Computed values

Compound	Space group	Case	Method	Remark	Substitution energy [eV]
Ag3PS4	Pmn21	Ir substituting for P, 1 in 4	SevenNet-0 (machine-learned potential)	-	1.22
ordered Mg0.25Cd0.25Zn0.5O	Cmmm	F substituting for O (F_O) (next to 2 Cd, 2 Mg and 2 Zn), sublattice concentration 1/16	HSE06	doubtful: it includes the strain energy of another functional's geometry	0.18
hexagonal Ti3Sn	-	Au substituting for Sn (Au_Sn), sublattice concentration 1/6	HSE06	-	0.47
PdIn	Pm-3m	Al substituting for Pd (Al_Pd), sublattice concentration 1/16	HSE06	doubtful	2.09